Computed values

Formula, Symmetry, Method, τ_e at 2 eV (G₀W₀) [fs], Inelastic mean free path of electrons at 2 eV from one-shot GW [nm], Inelastic mean free path of electrons at 5 eV from one-shot GW [nm], hot-hole lifetime at 2 eV (G0W0) [fs], G0W0 hole inelastic mean free path at 2 eV [nm]
orthorhombic Mg1 N4 Nb3, "Cmmm, no. 65", G₀W₀@r2SCAN, 3.8, 1.7, 0.76, 5.0, 4.1